Calculated properties

1. AlN with an amorphous structure, reaction Al-N + H2 → Al-H + H-N of one molecule with one Al-N bond, for one 2.09 Å bond chosen for a low-energy transition state, attacked Al bonded to 4 N, leaving N bonded to 4 Al at 107°, 107° and 130° to that bond: r2SCAN+rVV10 (remark: this method missed its lab check on reaction energies; a learned potential made the glass; other bonds change too; the search is unsure in glasses with a metal; the molecule falls apart with no barrier) product-state energy with the free molecule plus empty glass as the zero of energy (negative = more stable) 0.01 eV
2. Ge(100)-(2×1) slab fully Cl-capped at the dimers, one Cl per dimer atom, etch step (*Ge)2(*GeCl)GeCl → the surface without it + GeCl2(g) (GeCl2 leaving, with its neighbour's Cl), cell area 1.28 nm²: rev-vdW-DF2//r2SCAN+rVV10 (remark: r2SCAN+rVV10 missed its lab check on desorption; for the first to leave a perfect terrace) reaction energy to the separated products 2.65 eV